Cu3In2GaTe6 [#8]
functional: PBEsol+D3
density of states within about 0.4 eV of the Fermi level: 0.181 states/eV per atom

Ti2TaVMn [#42]
functional: BLYP
density of states within about 0.4 eV of the Fermi level: 1.518 states/eV per atom
largest spin moment on one atom: 0.000 μB

ordered Y3ZnAl0.5In1.5 [#107]
functional: r2SCAN
density of states within about 0.4 eV of the Fermi level: 0.531 states/eV per atom
highest zone-centre vibration of the computed cell: 230.3 cm⁻¹
energy of mixing from Y3ZnAl2 and Y3ZnIn2 in the P4/mmm structure: 5.655 meV/atom

CSi3 [#156]
functional: r2SCAN
density of states within about 0.4 eV of the Fermi level: 0.148 states/eV per atom

ordered Zr0.5Ti2.5Te2 [#65]
functional: r²SCAN+D3(BJ)-ATM
density of states within about 0.4 eV of the Fermi level: 0.688 states/eV per atom
energy of mixing from Zr3Te2 and Ti3Te2 in the I4/mmm structure: 21.37 meV/atom

CrCu3 [#221]
functional: HSE06
density of states within about 0.4 eV of the Fermi level: 0.225 states/eV per atom
largest spin moment on one atom: 3.991 μB

LaTa2Ir2 [#69]
functional: HSE06
density of states within about 0.4 eV of the Fermi level: 0.506 states/eV per atom

ordered PbGe3.5Si1.5 [#156]
functional: PBEsol
density of states within about 0.4 eV of the Fermi level: 0.188 states/eV per atom

SrGa4 [#69]
functional: PBEsol
remark: doubtful
density of states within about 0.4 eV of the Fermi level: 0.222 states/eV per atom

Zr3TeS3Se2 [#8]
functional: LDA
density of states within about 0.4 eV of the Fermi level: 0.213 states/eV per atom
energy of mixing from Zr3S4Se2 and Zr3Te4Se2 in the Cm structure: 11.13 meV/atom

YSc3Al4Sn4 [#8]
functional: r2SCAN
density of states within about 0.4 eV of the Fermi level: 0.381 states/eV per atom

ScZn2 [#227]
functional: LDA
density of states within about 0.4 eV of the Fermi level: 0.912 states/eV per atom

Ag3Ga3S3Te2Se [#157], using the In3Ga3S3Te2Se cell parameters
functional: mTASK
density of states within about 0.4 eV of the Fermi level: 0.429 states/eV per atom

Sc3Ir2Sn [#123]
functional: LDA
density of states within about 0.4 eV of the Fermi level: 0.464 states/eV per atom

SnPbGe4 [#8]
functional: vdW-DF-cx
density of states within about 0.4 eV of the Fermi level: 0.191 states/eV per atom

HfTi2C3 [#164], P = 10 GPa
functional: optPBE-vdW
density of states within about 0.4 eV of the Fermi level: 0.139 states/eV per atom

FeCoPt2 [#123]
functional: HSE12s
density of states within about 0.4 eV of the Fermi level: 0.310 states/eV per atom
spin polarisation near the Fermi level: -46.10 %
largest spin moment on one atom: 3.843 μB

YAgGa [#187]
functional: HSEsol+SOC
density of states within about 0.4 eV of the Fermi level: 0.364 states/eV per atom

Sc6CoNi3Zn2 [#107], under biaxial strain of +0.8% in the (001) plane
functional: PBEsol
density of states within about 0.4 eV of the Fermi level: 0.697 states/eV per atom
energy relative to the unstrained cell: 1.168 meV/atom
mean in-plane stress, positive in tension: 1.517 GPa

CaTi2O4 [Cmcm]
functional: LDA
density of states within about 0.4 eV of the Fermi level: 0.433 states/eV per atom

Nb3Bi [Pm-3n]
functional: HSEsol
density of states within about 0.4 eV of the Fermi level: 0.372 states/eV per atom

Pt3STe3Se2 [#146]
functional: rVV10
density of states within about 0.4 eV of the Fermi level: 0.346 states/eV per atom
shear modulus (Hill average): 30.82 GPa
Young's modulus (Hill average): 78.69 GPa
elastic constant C11: 148.9 GPa
elastic constant C12: 51.64 GPa
elastic constant C13: 37.38 GPa

MoRu [Pmmn]
functional: optB88-vdW
density of states within about 0.4 eV of the Fermi level: 1.004 states/eV per atom

TaMoCoPt [P-1]
functional: HSE06
density of states within about 0.4 eV of the Fermi level: 0.397 states/eV per atom

Zr2CO [#99]
functional: PBEsol
density of states within about 0.4 eV of the Fermi level: 0.317 states/eV per atom
shear modulus (Hill average): 110.0 GPa
Young's modulus (Hill average): 283.8 GPa
elastic constant C11: 391.5 GPa
elastic constant C12: 219.2 GPa
elastic constant C13: 84.83 GPa

Nb5WC3N3 [#156]
functional: TPSS
density of states within about 0.4 eV of the Fermi level: 0.363 states/eV per atom

Sc3AlIr4 [#229]
functional: PBEsol
density of states within about 0.4 eV of the Fermi level: 0.228 states/eV per atom
shear modulus (Hill average): 90.82 GPa
Young's modulus (Hill average): 236.4 GPa
highest zone-centre vibration of the computed cell: 321.6 cm⁻¹
energy of mixing from ScIr and AlIr in the Pm-3m structure: 3.468 meV/atom
Poisson's ratio (Hill average): 0.301

GaBNSb [#8]
functional: BEEF-vdW
density of states within about 0.4 eV of the Fermi level: 0.156 states/eV per atom

TaVN2 [#150]
functional: WC
density of states within about 0.4 eV of the Fermi level: 0.298 states/eV per atom

Mn4FeGa [#12]
functional: PBEsol
remark: doubtful
density of states within about 0.4 eV of the Fermi level: 1.025 states/eV per atom
spin polarisation near the Fermi level: -1.72 %
largest spin moment on one atom: 1.895 μB

TiAsTe [#12]
functional: r²SCAN+SOC
density of states within about 0.4 eV of the Fermi level: 0.226 states/eV per atom

YSc5N4 [#12]
functional: r2SCAN
density of states within about 0.4 eV of the Fermi level: 0.358 states/eV per atom
highest zone-centre vibration of the computed cell: 562.2 cm⁻¹
energy of mixing from Sc3N2 and Y3N2 in the P-3m1 structure: 35.60 meV/atom